With r²SCAN+rVV10, we obtain for trigonal InSb2Se3 in P-3m1 a modulus of elasticity in shear of 11.3 GPa, a Young's modulus of elasticity of 30.4 GPa, a negative ratio of transverse to axial strain of 0.34, a volumetric mass density of 5.99 g/cm^3, a bulk modulus of 25.1 GPa and a Ranganathan–Ostoja-Starzewski anisotropy index of 2.1.
Calculations on tetragonal ScMg2ZrAg2Au2 in P-4m2 with DFT-r2SCAN yield a modulus of elasticity in shear of 34.2 GPa, a Young's modulus of elasticity of 92.4 GPa, a negative ratio of transverse to axial strain of 0.35, a volumetric mass density of 8.84 g/cm^3, a bulk modulus of 102 GPa and a Ranganathan–Ostoja-Starzewski anisotropy index of 1.3.
Calculations on tetragonal Zr8Pt3Ag in P4/mmm with DFT-r2SCAN yield a modulus of elasticity in shear of 54.5 GPa, a Young's modulus of elasticity of 144 GPa, a negative ratio of transverse to axial strain of 0.32, a volumetric mass density of 9.69 g/cm^3, a bulk modulus of 133 GPa and a Ranganathan–Ostoja-Starzewski anisotropy index of 0.58.
Calculations on Sr2Rh2Sb in C2/c with DFT-r2SCAN yield a modulus of elasticity in shear of 30.8 GPa, a Young's modulus of elasticity of 80.4 GPa, a negative ratio of transverse to axial strain of 0.31, a volumetric mass density of 6.88 g/cm^3, a bulk modulus of 68.1 GPa and a Ranganathan–Ostoja-Starzewski anisotropy index of 0.31.
Measurements on YbAg (Pm-3m) find a density of 9.36 g/cm³ (high-temperature form, CsCl type, X-ray density, X-ray diffraction). Calculations on B2 YbAg with DFT-r2SCAN yield a modulus of elasticity in shear of 22.7 GPa, a Young's modulus of elasticity of 59.7 GPa, a negative ratio of transverse to axial strain of 0.31, a volumetric mass density of 9.86 g/cm^3, a bulk modulus of 53.4 GPa and a Ranganathan–Ostoja-Starzewski anisotropy index of 0.56.
Calculations on tetragonal YZrIn6 in P4/mmm with DFT-r2SCAN yield a modulus of elasticity in shear of 24.9 GPa, a Young's modulus of elasticity of 66.8 GPa, a negative ratio of transverse to axial strain of 0.34, a volumetric mass density of 7.70 g/cm^3, a bulk modulus of 69.8 GPa and a Ranganathan–Ostoja-Starzewski anisotropy index of 0.01.
Calculations on monoclinic Cs3KZn2Sn2 in Pm with DFT-r2SCAN yield a modulus of elasticity in shear of 5.4 GPa, a Young's modulus of elasticity of 14.3 GPa, a negative ratio of transverse to axial strain of 0.32, a volumetric mass density of 3.99 g/cm^3, a bulk modulus of 13.1 GPa and a Ranganathan–Ostoja-Starzewski anisotropy index of 2.6.
Calculations on monoclinic Sc4SnAsSe2 in P2/m with DFT-r2SCAN yield a modulus of elasticity in shear of 49.4 GPa, a Young's modulus of elasticity of 123 GPa, a negative ratio of transverse to axial strain of 0.24, a volumetric mass density of 5.06 g/cm^3, a bulk modulus of 78.3 GPa and a Ranganathan–Ostoja-Starzewski anisotropy index of 0.51.
With DFT-r2SCAN, we obtain for Nd3AlC in Pm-3m a modulus of elasticity in shear of 48.3 GPa, a Young's modulus of elasticity of 117 GPa, a negative ratio of transverse to axial strain of 0.21, a volumetric mass density of 5.90 g/cm^3, a bulk modulus of 67.4 GPa and a Ranganathan–Ostoja-Starzewski anisotropy index of 0.00.
Calculations on cubic CoIrGa2 in Fm-3m with DFT-r2SCAN yield a modulus of elasticity in shear of 67.0 GPa, a Young's modulus of elasticity of 181 GPa, a negative ratio of transverse to axial strain of 0.35, a volumetric mass density of 12.4 g/cm^3, a bulk modulus of 200 GPa and a Ranganathan–Ostoja-Starzewski anisotropy index of 0.77.
Calculations on tetragonal Ca4MgGa3 in P4/mmm with DFT-r2SCAN yield a modulus of elasticity in shear of 25.3 GPa, a Young's modulus of elasticity of 61.9 GPa, a negative ratio of transverse to axial strain of 0.22, a volumetric mass density of 3.20 g/cm^3, a bulk modulus of 37.1 GPa and a Ranganathan–Ostoja-Starzewski anisotropy index of 2.3.
Calculations on tetragonal Mg3AgIn2 in P4/mmm with DFT-r2SCAN yield a modulus of elasticity in shear of 9.9 GPa, a Young's modulus of elasticity of 28.1 GPa, a negative ratio of transverse to axial strain of 0.41, a volumetric mass density of 5.37 g/cm^3, a bulk modulus of 52.2 GPa and a Ranganathan–Ostoja-Starzewski anisotropy index of 7.4.
Calculations on Mg2NiAg in P4/mmm with DFT-r2SCAN yield a modulus of elasticity in shear of 37.6 GPa, a Young's modulus of elasticity of 97.5 GPa, a negative ratio of transverse to axial strain of 0.30, a volumetric mass density of 5.62 g/cm^3, a bulk modulus of 80.2 GPa and a Ranganathan–Ostoja-Starzewski anisotropy index of 2.6.
Measurements on GaN (P63mc) find a shear modulus of 118 GPa, a Poisson's ratio of 0.18 (single crystal, 298 K) and a density of 6.1 g/cm³ (298 K). Measurements on GaN (wurtzite, P63mc) find a Young's modulus of 287 GPa and a bulk modulus of 195 GPa. Calculations on GaN in P42/mnm with DFT-r2SCAN yield a modulus of elasticity in shear of 94.0 GPa, a Young's modulus of elasticity of 241 GPa, a negative ratio of transverse to axial strain of 0.28, a volumetric mass density of 5.84 g/cm^3, a bulk modulus of 183 GPa and a Ranganathan–Ostoja-Starzewski anisotropy index of 0.14.
With DFT-r2SCAN, we obtain for tetragonal Ba2AlO3F in P4/nmm a modulus of elasticity in shear of 46.7 GPa, a Young's modulus of elasticity of 121 GPa, a negative ratio of transverse to axial strain of 0.29, a volumetric mass density of 5.79 g/cm^3, a bulk modulus of 94.6 GPa and a Ranganathan–Ostoja-Starzewski anisotropy index of 1.4.
With r²SCAN+rVV10, we obtain for C14H8Cd3N10S6 in P-1 a modulus of elasticity in shear of 6.3 GPa, a Young's modulus of elasticity of 16.7 GPa, a negative ratio of transverse to axial strain of 0.32, a volumetric mass density of 2.32 g/cm^3, a bulk modulus of 14.9 GPa and a Ranganathan–Ostoja-Starzewski anisotropy index of 2.5.